Calculated properties

r2SCAN+rVV10 gives w-AlN:B with B at 25% of cation sites, located in every other (0001) cation plane (relaxed lattice, Al36B12N48 simulation cell) an average Born effective charge of Al perpendicular to the c axis of 2.55 e, an average cc component of the Born effective charge tensor of Al of 2.77 e, an average Born effective charge of B perpendicular to the c axis of 2.29 e, an average cc component of the Born effective charge tensor of B of 2.24 e, an average Born effective charge of N perpendicular to the c axis of -2.48 e and an average cc component of the Born effective charge tensor of N of -2.64 e.
hybrid DFT (HSE06) gives As on Si's site next to F on C's site in 4H-SiC in P63mc (in its lowest form at each charge) (remark: not checked against measurements) a relaxation volume in charge state +1 with the Fermi level at the valence band maximum of 8.7 Å³, a relaxation volume ΔV_rel of the +1 charge state, Fermi energy at the conduction band edge of 9.1 Å³, a biaxial strain coefficient of the formation energy ((001) plane, tensile strain positive) in charge state +1, Fermi energy at the valence-band maximum of -284 meV/%, a strain derivative of the defect formation energy for uniaxial stress along [100] (tensile strain positive), charge state +1, E_F at the VBM, minimum over defect orientations of -136 meV/% and a max ∂E_form/∂ε for [100] uniaxial stress, tension positive, maximum taken over orientations, charge state q = +1, ε_F = VBM of -93 meV/%.
HSE06 + Boltzmann transport with a constant mean free path gives Rh in Fm-3m (r2SCAN structure) (remark: not checked against measurements) a [ρ(B) − ρ(0)]/ρ(0) (orbital, B ⊥ J, mean of three axes, Bλ = 100 T nm) of 0.73 %, a [ρ(B) − ρ(0)]/ρ(0) (orbital, B ⊥ J, mean of three axes, Bλ = 1000 T nm) of 20 %, an orbital Δρ/ρ (B ∥ I, three-axis average, Bℓ = 100 T nm) of 0.50 % and an orbital Δρ/ρ (B ∥ I, three-axis average, Bℓ = 1000 T nm) of 9.4 %.
transition-state theory on HSE06-D3(BJ)//r2SCAN+rVV10 predicts that the reaction [C2H5O]* + HfCl4 → Cl* + [C2H5O]HfCl3 at a full inhibitor layer of ethanol (bound by EtOH + OH* → C2H5O* + H2O; 5.4 per nm²), less one molecule per cell, on amorphous Al2O3 film surface with an areal OH density of 7.2/nm² (1.11 nm² slab cell, gas phase at 10 Pa) (remark: not checked against measurements; from a constrained structure, not a true saddle; one patch of a glass that a learned potential made; the products lie above the transition state; the slab has a lower form; with estimated vibrations) has a log10 of the rate constant from the adsorbed state in s⁻¹ at 250 °C of 2.0.